DFT results

When Hf2NbC2N [I4mm] is calculated with DFT (PBEsol), the atomic volume is 11.6 Å3/atom.
We ran BEEF-vdW on In4Al3As2Sb5 [R3m] and found that its lowest optical-branch frequency at the BZ center (negative for an imaginary mode) is 21.87 cm-1.
When MnSe$_2$ [P6$_3$/mmc] is calculated with HSE06 hybrid DFT (remark: not the ground state; doubtful), the N(E) within ~0.2 eV of E$_F$ is 0.253 states/eV per atom.
When Rh$_7$Ti [Fm$\bar{3}$m] (+3% equibiaxial strain in (001)) is calculated with PET-MAD-S 1.6 (machine-learned potential) (remark: without LO-TO splitting), the highest Γ-point phonon frequency is 234 cm-1.
We ran HSE06 hybrid DFT on InAuSb [P3m1] and found that its N(E) within ~0.2 eV of E$_F$ is 0.411 states/eV per atom and its average Fermi velocity is 11.91 10⁵ m/s.
When Sn$_2$Ba$_3$O$_7$ [Cmmm] (+2% equibiaxial strain in (001)) is calculated with r2SCAN meta-GGA, the lowest optical-branch frequency at the BZ center (negative for an imaginary mode) is 33.82 cm-1, the mean high-frequency relative permittivity is 4.040 and the n$_{avg}$ (long-wavelength limit, mean over directions) is 2.010.
When HfLi$_2$Rb$_2$Se$_4$ [C222] is calculated with DFT (PBEsol), the mean high-frequency relative permittivity is 4.112 and the n$_{avg}$ (long-wavelength limit, mean over directions) is 2.028.
We ran MACE-MPA-0 (machine-learned potential) on Al$_4$Pt$_2$Co [R$\bar{3}$m] (+2.4% biaxial strain in (0001), no Poisson relaxation) and found that its lowest optical-branch frequency at the BZ center (negative for an imaginary mode) is 64.86 cm-1.
We ran SevenNet-l3i5 (machine-learned potential) on CuYOSe [P4/nmm] and found that its G$_H$ is 25.45 GPa, its aggregate Young's modulus Y (VRH) is 69.54 GPa, its stiffness matrix element C11 is 165.2 GPa, its stiffness matrix element C12 is 62.76 GPa, its stiffness matrix element C13 is 58.69 GPa and its stiffness matrix element C33 is 106.7 GPa.
When AgY2AsTe2 [I-4m2] is calculated with r²SCAN+SOC, the heat of formation is -1.03 eV atom⁻¹.
We ran HSE06 hybrid DFT on TaFeO$_4$ [I$\bar{4}$m2] (-3.6% equibiaxial strain in (001)) and found that its atomic volume is 12.1 Å3/atom.
When CaFeO2 [C2/m] is calculated with r2SCAN meta-GGA, the N(E) within ~0.4 eV of E$_F$ is 0.310 states/eV per atom, the spin polarization near E$_F$ is -67.46 %, the maximum zone-centre vibrational frequency of the computational cell is 569.6 cm-1 and the maximum atom-resolved spin moment is 3.277 μB.
We ran DFT (PBEsol) on BeK$_2$Rb$_2$AsP [R3m] (remark: doubtful) and found that its total (electronic + ionic) dielectric constant is 8.5.
When Na3TaSe4 [I-42m] is calculated with r2SCAN meta-GGA, the atomic volume is 32.1 Å3/atom.
When Pb$_2$Sn$_2$S$_2$TeSe [Pm] is calculated with r²SCAN+rVV10, the heat of formation is -0.52 eV atom⁻¹.
We ran AM05 on SnCa$_3$Se$_4$ [P4/mmm] (-2.4% equibiaxial strain in (001)) and found that its strain energy E$_s$ is 13.93 meV/atom and its average in-plane stress (tensile positive) is -3.784 GPa.